DFT results

Within HSE06 hybrid DFT, the Al2B3P4As(11-20) surface [R3m, rhombohedral] (3.5 Å thick layer) is found to have a calculated min. direct gap of 1.680 eV. Within r2SCAN+D3(BJ), a 2D sheet of TiCl2 [Fmm2, orthorhombic] (2L) is found to have an ionization potential (IP) of 4.35 eV.